Calculations on cation-ordered wurtzite N4WZn3 with r²SCAN yield a bulk modulus of 162 GPa. With r²SCAN+rVV10, we obtain for MgCrO4 (magnesium chromate) in Cmcm, No. 63 a volumetric mass density of 3.29 g cm⁻³, an energy above the lowest-energy combination of other phases of -99 meV/atom and an E_coh of 5.13 eV per atom. With HSE, we obtain for open-framework silicon (Si24) an electron complexity factor (HSE06) of 8.2, a me* (HSE06, lightest direction) of 0.13 m0, a largest principal electron effective mass (HSE06) of 3.20 m0, a minimum vertical separation between the two lowest conduction bands near the CBM (HSE06) of 0.00 eV, an assured electron complexity factor (HSE06) of 8.2 and an assured HSE06 electron DOS effective mass of 1.29 m0. With r²SCAN+rVV10, we obtain for CHf2N4 in P-3m1, No. 164 an E_f of -1.34 eV per atom. Calculations on yavapaiite-type BaGe(PO4)2 in C2/m with G0W0 with spin-orbit coupling yield a calculated bandgap energy of 8.02 eV. Calculations on SrSmAlO4 in I4mm (temperature: 300) with HSE yield a c-axis lattice thermal conductivity at 300 K from the Boltzmann transport equation with HSE06 of 4.72 W m-1 K-1. With r²SCAN, we obtain for HfZr3O8 in I-42m a lattice thermal conductivity along the a axis at 300 K from the Boltzmann transport equation with r2SCAN of 3.79 W m-1 K-1, a r2SCAN lattice thermal conductivity κL in the b direction at 300 K from the phonon Boltzmann equation of 3.79 W m-1 K-1, a phonon thermal conductivity along the c axis at 300 K from r2SCAN Boltzmann transport calculations of 3.03 W m-1 K-1, a cutoff MFP giving half of the total lattice thermal conductivity at 300 K by the BTE with the r2SCAN meta-GGA of 1.5 nm, an isotropic average of the lattice thermal conductivity tensor at 300 K without isotopic disorder (phonon Boltzmann equation, r2SCAN meta-GGA) of 3.54 W m-1 K-1 and a 4-phonon to total scattering rate ratio for heat-carrying modes (phonon BTE, r2SCAN, 300 K) of 13.0 %. Calculations on Ca3Si2Zn in Pnma, No. 62 with r²SCAN yield a spectral width of the hyperbolic region of 0.21 eV, a chroma C* of 3, a color coordinate L* of 75, an a* (CIE 1976 L*a*b*) of -1, a b* color value (+ yellow, − blue) of 2 and a plasma energy (minimum over polarisation directions) of 0.69 eV. With HSE, we obtain for P2S6Sn in R3, No. 146 a calculated minimum vertical gap between the valence and conduction bands of 2.37 eV. Calculations on LiNbO3-type lithium tantalate with r²SCAN+rVV10 yield a bulk modulus of 139 GPa. Experimentally, it has a bulk modulus of 126.36 GPa (trigonal, 298 K, adiabatic, Hill average of single-crystal elastic constants). With r²SCAN, we obtain for As2Rh5Th in Immm, No. 71 a degree of cancellation of the positive thermal expansivity contribution by negative-γ phonon modes at T = 300 K (r2SCAN meta-GGA) of 0.00 %, a r2SCAN full-QHA average linear CTE at 300 K of 11.0 ×10⁻⁶ K⁻¹ and a CTE-mismatch stress per kelvin on a Si substrate (r2SCAN CTE) of 2.42 MPa/K. With r²SCAN, we obtain for O6Sc3V in R-3, No. 148 an E_f of -3.55 eV per atom. Calculations on SiO2 (silica) in I-42d, No. 122 with HSE06 with spin-orbit coupling yield an electron density-of-states effective mass on the n side of 0.54 m0 and a calculated smallest vertical gap relative to the band gap Eg of 0.00 eV. With r²SCAN, we obtain for the (150) surface plane of CrB-type tantalum monoboride an electron work function of 4.62 eV. When TaB (Cmcm) is measured, the work function is 2.89 eV. With r²SCAN, we obtain for HfN in P63/mmc a reflectance contrast between polarisations at 633 nm of 13 points, an average interband ε2 from 800 to 2500 nm of 29.0, a spectrally averaged (700–1350 nm) volume-normalised absorption of a small nanosphere in water of 2.68 μm² per μm³ and a spectrally averaged (400–700 nm) volume-normalised absorption of a small nanosphere in water of 24.8 μm² per μm³. Calculations on Ni6O7 in P1 with HSE (remark: the magnetic order is undecided) yield a magnetization M of 0.15 μ_B/atom. Calculations on GeSi3Ti2 in Pmmn, No. 59 with r²SCAN yield a calculated bandgap energy of 0.00 eV. Calculations on anti-rutile dititanium nitride with phonons alone in r²SCAN, at 300 K yield an electronic mean free path ℓ at T = 300 K from r²SCAN, with any spin–orbit coupling correction included of 5.9 nm and a phonon contribution to the electrical resistivity at 300 K at the r2SCAN level, with any spin-orbit coupling (SOC) correction included of 22.93 μΩ-cm. With r²SCAN+rVV10, we obtain for CaSe4Y3 in I4/mmm, No. 139 a magnetization M of 0.00 μ_B/atom. Calculations on C3Ge2Ti5 in R-3m, No. 166 with GGA-PBEsol yield a resistivity of a square wire of width 8 nm at 300 K of 24.6 μΩ-cm. With r²SCAN, we obtain for the (112) surface plane of Cu6ScSi2 in P4/mmm, No. 123 a specific surface energy of 1.46 J/m². Calculations on Pr2S5Th in Pnma, No. 62 with AMSET (on r²SCAN's bands) yield a μn (photodiode) of 27.6 cm2/V·s and a photodiode hole mobility μh of 14.1 cm2/V·s. Calculations on In4O9Sc2 in P-3c1, No. 165 with r²SCANh yield a static dielectric constant ε0 of 13.5. Calculations on Bi4Al7CrO18 in P2 with Meep, on r²SCAN with the gap of HSE06 yield a wire-grid extinction ratio (ER) at λ = 248 nm of 0.8 dB and an optical transmission through the wire-grid polarizer (WGP) at 248 nm of 97 %.